Simulation summary

NH$_{4}$GeI$_{3}$ [R3m]; rev-vdW-DF2; mass per unit volume 3.74 g cm⁻³; energy above the convex hull of competing phases 46 meV/atom
skutterudite Ru$_{4}$YP$_{12}$; r2SCAN; mass per unit volume 5.50 g cm⁻³; energy above the convex hull of competing phases 50 meV/atom; atomization energy per atom 4.83 eV per atom; electronic density of states at the Fermi level N(E$_{F}$) 0.24 per eV per atom
CrO$_{2}$H [Pmn2$_{1}$]; r2SCAN+rVV10; mass per unit volume 4.57 g cm⁻³; energy above the convex hull of competing phases -14 meV/atom; atomization energy per atom 4.93 eV per atom [measured: CrO2H (bracewellite, Pnma): density = 4.286 g/cm³ (X-ray density)]
ErVO4 [I41/a]; r2SCAN; mass per unit volume 6.81 g cm⁻³; energy above the convex hull of competing phases 22 meV/atom
Sr$_{2}$Sb$_{2}$O$_{2}$S$_{3}$ [C2/c]; r2SCAN+rVV10; mass per unit volume 4.58 g cm⁻³; energy above the convex hull of competing phases -10 meV/atom; atomization energy per atom 4.46 eV per atom
Ca5Hg3 [I4/mcm]; r2SCAN; mass per unit volume 5.43 g cm⁻³; energy above the convex hull of competing phases 8 meV/atom; atomization energy per atom 1.96 eV per atom; electronic density of states at the Fermi level N(E$_{F}$) 0.80 per eV per atom
LiMnAs [P4/nmm]; r2SCAN+rVV10; mass per unit volume 4.23 g cm⁻³; atomization energy per atom 3.41 eV per atom [measured: density = 4.02 g/cm³ (LiMnP type, measured density)]
SnLi$_{3}$ [R$\bar{3}$m]; r2SCAN; mass per unit volume 3.23 g cm⁻³; energy above the convex hull of competing phases 56 meV/atom; atomization energy per atom 2.37 eV per atom; electronic density of states at the Fermi level N(E$_{F}$) 0.27 per eV per atom
Zr$_{3}$PdS$_{6}$ [R$\bar{3}$]; r2SCAN; mass per unit volume 4.55 g cm⁻³; atomization energy per atom 5.48 eV per atom; electronic density of states at the Fermi level N(E$_{F}$) 0.125 per eV per atom
CsCl-type AgYb; PBE; mass per unit volume 9.47 g cm⁻³; energy above the convex hull of competing phases -24 meV/atom; atomization energy per atom 2.45 eV per atom; electronic density of states at the Fermi level N(E$_{F}$) 1.11 per eV per atom [measured: density = 9.36 g/cm³ (high-temperature form, CsCl type, X-ray density, X-ray diffraction)]
NbInS$_{2}$ [P$\bar{6}$m2]; r2SCAN+rVV10; mass per unit volume 5.53 g cm⁻³; energy above the convex hull of competing phases -39 meV/atom; atomization energy per atom 4.95 eV per atom; electronic density of states at the Fermi level N(E$_{F}$) 0.35 per eV per atom
InOI [Pmmn]; r2SCAN+rVV10; mass per unit volume 5.91 g cm⁻³; energy above the convex hull of competing phases 35 meV/atom; atomization energy per atom 3.61 eV per atom
rutile MgF2 [P42/mnm]; PBEsol; mass per unit volume 3.14 g cm⁻³ [measured: density = 3.15 g/cm³ (sellaite, given as specific gravity)]
Al$_{2}$Pd$_{2}$Sr [I4/mmm]; PBEsol; mass per unit volume 5.87 g cm⁻³; electronic density of states at the Fermi level N(E$_{F}$) 0.56 per eV per atom
ordered KNa$_{1.5}$Li$_{0.5}$Sb [R3m]; r2SCAN; mass per unit volume 3.01 g cm⁻³; energy above the convex hull of competing phases 28 meV/atom; atomization energy per atom 2.04 eV per atom
TiNaON [Pbcm]; r2SCAN; mass per unit volume 3.27 g cm⁻³; energy above the convex hull of competing phases 15 meV/atom; atomization energy per atom 5.41 eV per atom
LaN$_{3}$ [Fmmm]; PBE; mass per unit volume 4.05 g cm⁻³; energy above the convex hull of competing phases 97 meV/atom; atomization energy per atom 5.57 eV per atom; electronic density of states at the Fermi level N(E$_{F}$) 0.71 per eV per atom
BaN$_{2}$ [C2/c]; r2SCAN; mass per unit volume 4.96 g cm⁻³; electronic density of states at the Fermi level N(E$_{F}$) 0.48 per eV per atom
In$_{4}$PdLi [Pmma]; r2SCAN; mass per unit volume 7.07 g cm⁻³; energy above the convex hull of competing phases 53 meV/atom; atomization energy per atom 2.88 eV per atom; electronic density of states at the Fermi level N(E$_{F}$) 0.18 per eV per atom
Li4MoPdSi2 [R3m]; r2SCAN; mass per unit volume 4.31 g cm⁻³; atomization energy per atom 3.49 eV per atom; electronic density of states at the Fermi level N(E$_{F}$) 0.453 per eV per atom
HgAsO$_{3}$ [P$\bar{3}$1m]; r2SCAN; mass per unit volume 6.84 g cm⁻³; energy above the convex hull of competing phases -24 meV/atom; atomization energy per atom 3.43 eV per atom
TlSr$_{2}$N [Cmcm]; rev-vdW-DF2; mass per unit volume 6.29 g cm⁻³; energy above the convex hull of competing phases -32 meV/atom; electronic density of states at the Fermi level N(E$_{F}$) 0.45 per eV per atom
beta-SnS [Cmcm]; r2SCAN+rVV10; mass per unit volume 5.25 g cm⁻³; energy above the convex hull of competing phases 23 meV/atom; atomization energy per atom 3.77 eV per atom [measured: SnS (Pnma): cohesive energy = 682 kJ/mol, or 3.53 eV per atom (heats of formation); SnS (orthorhombic, Pnma): density = 5.08 g/cm³]
Pb$_{2}$Sc$_{2}$Ca$_{2}$O [I4/mmm]; LDA; mass per unit volume 6.48 g cm⁻³; electronic density of states at the Fermi level N(E$_{F}$) 0.16 per eV per atom